Simulation summary

Sr2Ca2BiSbO in I4mm by r2SCAN and r2SCAN+rVV10 => static dielectric constant 17.7